Crystal & Space group & Method & Density of states within about 0.4 eV of the Fermi level [states/eV per atom] \\
\hline
Lu₅Rh₃ & No. 193 & DFT-r2SCAN & 0.644 \\